When the second intermediate in the aqueous cleavage of the Si-O bond of SiF3-OSO2OH (a cluster model of SiO2 in sulfuric acid) by OH⁻ (3 further explicit waters, etchant at 1 mol/L, associative path; at this point: adduct) is calculated with ωB97M-V/SMD//B3LYP-D4, the Wiberg index of the scissile Si–O bond to the leaving group is 0.52, the IAO partial charge of the central Si is 2.02 e and the IAO-derived partial atomic charge on the O being displaced is -0.96 e. When an O atom (in O3Ru; bonded to Ru, and to Rh of the surface; one of 2 alike) of reacted RuO4 (split into O3Ru (on Rh) and O (on Rh)) on clean Rh(111) (θ = 1.01 nm⁻²) is calculated with r2SCAN on r2SCAN+rVV10 geometries (remark: other products may be lower), the net Bader charge of the oxygen atom in the ground state is -0.73 e, the Bader atomic charge q(O) in the core-hole final state, hole charge counted is -0.57 e and the extra electrons in the adsorbate's Bader volumes with the core hole relative to the ground state (overestimate of charge transfer) is 0.89. We ran r2SCAN+rVV10 on tetragonal (P42/nmc) ZrO2 with La on 6.25% of the cation sites and Ta on 6.25% of the cation sites (clamped to the polar phase's (001) plane at +2% biaxial strain, in its own lowest orientation, one quasi-random Zr28La2Ta2O64 cell) (remark: the tetragonal cell is distorted, and is tetragonal only on average) and found that its mean Bader net atomic charge on lanthanum is 2.17 e, its mean Bader net atomic charge on zirconium is 2.69 e, its mean Bader net atomic charge on tantalum is 3.01 e and its mean Bader net atomic charge on oxygen is -1.34 e. We ran DD-r2SCAN on the O_i defect in cubic Y2O3 (space group Ia-3, cubic) (charge-state-specific ground-state geometry) (remark: not checked against measurements) and found that its lowest eigenvalue of the elastic dipole tensor in charge state -2, with the Fermi level at the VBM (positive for lattice expansion) is 8.5 eV, its elastic dipole tensor, middle principal component, q = -2, EF at VBM, positive if the defect expands the lattice is 11.5 eV and its largest principal elastic dipole component, q = -2, Fermi level referenced to and set at the VBM (positive sign for lattice dilation) is 11.5 eV.